First-principles data

Within transition-state theory on r2SCAN+rVV10 (no better than guessing on published processes), the initial uptake of MoCl5 after the inhibitor ethanol (100 Pa; a layer with a one-molecule gap in each cell wherever it stays) on bare Mo(110) surface relative to amorphous Ta2O5 with 4.7 OH nm⁻² (precursor pressure at the surface 10 Pa) (remark: this method missed its lab check on sticking probabilities; first steps on ideal surfaces, not a film's selectivity; one patch of a glass that a learned potential made; the limits are for a further step that takes 1 s or no time; the slab has a lower form; this approach missed its lab check on selectivity; uptake on Mo(110) is rough; uptake on Ta2O5 is rough) is found to have a lower limit of log10 of the uptake rate on Mo(110) over that on Ta2O5 (250 °C) of 2.2, a lower limit of log10 of the uptake rate on Mo(110) over that on Ta2O5 (400 °C) of 2.7, a upper limit of log10 of the uptake rate on Mo(110) over that on Ta2O5 (250 °C) of 4.2 and a upper limit of log10 of the uptake rate on Mo(110) over that on Ta2O5 (400 °C) of 4.1.